{"formula": "hydroxylated monoclinic ZrO2(-111), with 4.5 bridging OH per nm²", "case": "surface Zr atom (bonded to 6 O, and to I of the adsorbate; 1.5 Å below the adsorbate-free surface's top heavy atom; one of 2 alike) beside intact adsorbed HfI4, coverage 0.75 per nm²", "xc": "HSE06 ΔSCF on r²SCAN+rVV10 geometries", "remark": "its lab check passed, but had no case like this; its calibration, in a metal, may not carry over; a bond of the surface opens; less sure for a transition metal in a compound", "EB(Zr 3d5/2) (adsorbate-free surface E_vac = 0, calibrated to one experimental line) [eV]": 186.21}